{"formula": "O1 Pb2 Ti6", "sg": "P-3m1, #164", "case": "(10-10) facet, 10.3 Å film", "xc": "vdW-DF2", "calculated Eg [eV]": 0.0}
{"formula": "Co1 Ga2 Ti1", "case": "(001) slab, about 9 Å thick (on the ordered crystal's own axes)", "xc": "PBEsol", "calculated Eg [eV]": 0.0}
{"formula": "Au1 Ge1 Zr4", "sg": "P4/mcc, #124", "xc": "HSE06", "calculated Eg [eV]": 0.0}
{"formula": "ZrV3C4", "sg": "R-3m", "case": "(11-20) surface, 4.5 Å film", "xc": "PBEsol", "calculated Eg [eV]": 0.0}
{"formula": "Nb1 Se4 Y1", "sg": "C2/c, #15", "xc": "HSE06", "calculated Eg [eV]": 0.4}
{"formula": "Br2 Cl4 Cs2 Te1", "sg": "I4/mmm, #139", "xc": "HSE06", "calculated Eg [eV]": 3.1}
{"formula": "Co1 Sn4", "sg": "Ccce, #68", "case": "(110) facet, 5.4 Å film", "xc": "PBEsol", "calculated Eg [eV]": 0.0}
{"formula": "Ba1 Ca1 Co1 N1 Na1", "sg": "Imma, #74", "xc": "r2SCAN-L", "calculated Eg [eV]": 0.0}
{"formula": "Ba2PtAs2", "sg": "C2/m", "xc": "HSE06", "calculated Eg [eV]": 0.0}
{"formula": "In3 Pt1 Sc4", "sg": "P4/mmm, #123", "case": "(110) facet, 9.1 Å film", "xc": "BEEF-vdW", "calculated Eg [eV]": 0.0}
{"formula": "Al2 Co1 Pd4 Pt2", "sg": "Cm, #8", "xc": "PBEsol", "calculated Eg [eV]": 0.0}
{"formula": "Hg1 Ti1", "sg": "P4/mmm, #123", "case": "(110) facet, 12.7 Å film", "xc": "HSE06", "calculated Eg [eV]": 0.0}
{"formula": "Co1 Ta5", "sg": "Cmmm, #65", "case": "(010) facet, 19.9 Å film", "xc": "HSE06", "calculated Eg [eV]": 0.0}
{"formula": "Ag1 Au2 In1", "sg": "I-4m2, #119", "case": "(100) facet, 4.1 Å film", "xc": "HSE06", "calculated Eg [eV]": 0.0}
{"formula": "Au1 Bi1", "case": "(10-10) slab, about 12 Å thick", "xc": "LDA", "calculated Eg [eV]": 0.0}
{"formula": "Nb2Se", "case": "(100) film, about 14 Å thick", "xc": "MS-PBEl", "calculated Eg [eV]": 0.0}